Within HSE06 ΔSCF on r2SCAN+rVV10 geometries, a surface O atom (bonded to Si, and to Si of the adsorbate; 0.3 Å below the adsorbate-free surface's top heavy atom; one of 2 alike) beside the adsorbed product of the step O-H* + O-SiCl3* → (O)2SiCl2* + HCl (earlier: SiCl4 binds at O-H and loses Cl as HCl) on amorphous SiO2 with 4.1 OH per nm² (coverage 0.69 per nm²) (remark: its lab check passed, but had no case like this; one small patch, and a learned potential made the glass; the surface is metastable, as it has a lower form; the product may have lower forms) is found to have an O 1s core-level binding energy (CLBE, from the surface's pre-adsorption vacuum level, aligned to one measured peak) of 538.54 eV and an O 1s relative binding energy (substrate line set to zero) of 0.37 eV.
Within HSE06 on r2SCAN+rVV10 geometries, polar orthorhombic (Pca21) Hf0.5Zr0.5O2 with Ga on 6.25% of the cation sites and compensating vacancies on 1.56% of the O sites (epitaxially strained to the (001) plane of the polar phase at -1% biaxial strain, in its own lowest-energy orientation, single Hf15Zr15Ga2O63 SQS) (remark: not checked against measurements) is found to have a film energy relative to the polar orthorhombic phase (Pca2_1) film of 0.0 meV per formula unit.
Within ωB97M-V without VV10//ωB97X-D3(BJ), gaseous AlH(nBu) (name: butylhydridoaluminium) is found to have a magnitude of the dipole moment of 1.31 D.
the aqueous cleavage of the Si-N bond of Si(NHSiH3)2F-NHSiH3 (a cluster model of silicon nitride) by NH2OH (by its O) (3 additional explicit water molecules, 1 M etchant, associative mechanism) was studied in PBE0-D3(BJ)/SMD//B3LYP-D4 (remark: this method missed its lab check; the change with temperature is unreliable; ωB97M-V's Si-N barriers are far below those from measured etch rates), where its log10 of the reaction rate per bond in 1/s from the Eyring equation at 80 °C with 1 M etchant equals 1.6.
Within transition-state theory on r2SCAN+rVV10, the reaction Si-C + NH3 → Si-NH2 + H-C of one molecule with one Si-C bond in amorphous SiOCN with 11% H (modelled as Si40O40N18C10H14) (at one 1.89 Å bond picked for a low transition state, with the attacked Si bonded to 2 O, 1 N and 1 C, and the leaving C to 2 H and 2 Si at angles of 101°, 111° and 118° to the bond) (remark: not checked against measurements; the glass is a bond-switching model; may be several orders of magnitude too high; no tunnelling or back reaction) is found to have a log₁₀ k (k in s⁻¹, from the reactant complex, 25 °C) of -8.8 and a common logarithm of the rate per bond in s⁻¹ at sorption equilibrium with 1 bar of gas at 25 °C of -14.0.
one HF molecule on free-standing graphene with a ten-atom hole (two fused rings) whose 8 rim atoms each carry one H (at the transition state for passing through) was studied in r2SCAN+rVV10 (remark: within the noise), where its adsorbate harmonic frequency with the sheet frozen (4th highest mode) equals 91 cm-1 and its harmonic wavenumber of the guest with the sheet held still (5th highest mode, negative if imaginary) equals -58 cm-1.
Within RPBE//rev-vdW-DF2, Ti(CH3NCH2)(N(CH3)2)Cl2 adsorbed on Si/Ti-terminated C54-TiSi2(131) (axes a < b < c) (remark: the same calculation in rev-vdW-DF2 missed its lab check) is found to have a formation energy relative to Ti(s), CH4(g), NH3(g), HCl(g) and H2(g) of 0.27 eV.
Within PBEsol ΔSCF on r2SCAN+rVV10 geometries, a surface Ti atom (bonded to 5 N, and to F of the adsorbate; 0.1 Å below the adsorbate-free surface's top heavy atom; one of 2 alike) beside reacted octafluorocyclobutane (split into C4F6 (on Ti) and 2 × F (on Ti)) on bare TiN(100) (coverage 0.86 per nm²) (remark: its lab check passed, but had no case like this; other products may be lower) is found to have a Ti 2p3/2 relative binding energy (substrate line set to zero) of 0.10 eV.
Within HSE06 ΔSCF on r2SCAN geometries, an O atom (neighbours Ga at 1.82 Å (which has 4 O), Zn at 1.92 Å (4 O), Zn at 1.93 Å (4 O); 2.99 Å from the defect) at an O vacancy (charge 0; the missing O was bonded to 4 Zn; nearest metals Zn at 1.5 Å, Zn at 1.5 Å, Zn at 1.8 Å, Ga at 2.9 Å and Zn at 3.0 Å) in amorphous Ga-Zn oxide (Ga:Zn = 1:2) (remark: not checked against measurements; a learned potential made the glass) is found to have an O 1s chemical shift in binding energy, referenced to the average of all O sites in the defect-free film of -0.72 eV.
Within rev-vdW-DF2, HCOOH* + Cl* -> HCOO* + HCl* on Mo (321) (remark: not checked against measurements) is found to have a surface reaction energy ΔE, each adsorbate in its own cell of 1.37 eV.
An O atom (bonded to 2 Ga and 1 Zn at 1.83 to 1.97 Å) in amorphous multicomponent oxide with In, Ga and Zn cations in a mole ratio of 1:4:1 (undefected host, quenched structure no. 2) was studied in HSE06 on r2SCAN geometries (remark: such values missed their lab check; a learned potential made the glass), where its NQCC C_Q for ¹⁷O equals 5.66 MHz.
An N atom (bonded to 2 C, and to Zr of the surface) of intact adsorbed pyridine on bare (-111) surface of monoclinic ZrO2 (adsorption density 0.75 nm⁻²) was studied in r2SCAN ΔSCF on r2SCAN+rVV10 geometries (remark: its lab check passed, but had no case like this), where its N 1s core-level binding energy (CLBE, from the surface's pre-adsorption vacuum level, aligned to one measured peak) equals 405.14 eV.
One Cl2 molecule in amorphous silicon oxycarbide with 9% C and no H (modelled as Si42C10O64) (at one cell's lowest site, centred 3.08 Å from the nearest atom of the undisturbed glass, closest contact Cl to O 2.71 Å) was studied in rev-vdW-DF2 on r2SCAN+rVV10 geometries (remark: not checked against measurements; the glass is a bond-switching model; for the intact gas, which may also react with the glass), where its ΔE_sol (free gas → dissolved state, negative if exothermic) equals -0.63 eV.
the transition state of the gas-phase oxidative addition PtCl2(CO) + H2O → PtH(OH)Cl2(CO) (singlet path) was studied in ωB97X-D3(BJ), where its modulus of the imaginary frequency ω‡ equals 946 cm-1, its length of the additional C-O bond between the two reactants equals 3.87 angstrom, its Mayer bond order of the additional C–O bond between the two reactants equals 0.13 and its Hirshfeld charge of the first reactant fragment equals 0.05 e.
Pca2_1 Hf0.5Zr0.5O2:(La,Si) with 12.5% La and 6.25% Si on the cation sublattice and 3.12% charge-compensating V_O on the O sublattice (0 GPa, Hf13Zr13La4Si2O62 quasirandom supercell, single configuration) was studied in r2SCAN+rVV10, where its Si effective coordination number equals 4.3, its mean bond length around Si equals 1.690 angstrom, its O effective coordination number equals 2.9 and its mean bond length around O equals 2.077 angstrom.
An O atom (bonded to 1 In, 1 Ga and 2 Zn at 1.87 to 2.23 Å) in a-InGaZnO4 (low density, 4.75 g/cc) (undefected host, quenched structure no. 1) was studied in HSE06 on r2SCAN geometries (remark: such values missed their lab check; a learned potential made the glass), where its NQCC C_Q for ¹⁷O equals 3.39 MHz.